DFT results

a shorted capacitor of monoclinic (P21/c) HfO2 (001) between O-ended IrO2(100) electrodes, 8 cation planes thick, clamped to the polar phase's lattice, twofold axis a along the polar phase's long axis, rutile IrO2 strained to fit the film, abrupt single-domain model, at the wider of its two interfaces by r²SCAN+rVV10 (remark: not checked against measurements; the electrode is strained by up to 5.1%; an electrode reconstructed; the film reconstructed here) -> N_contacts/A for O(film)–Ir(electrode) 7.6 per nm², minimum O(film)–Ir(electrode) interatomic distance d_min 1.96 angstrom, average length of interfacial contacts between O atoms of the film and Ir atoms of the electrode 2.04 angstrom, N_contacts/A for Hf(film)–O(electrode) 10.2 per nm², minimum Hf(film)–O(electrode) interatomic distance d_min 2.07 angstrom, average length of interfacial contacts between Hf atoms of the film and O atoms of the electrode 2.24 angstrom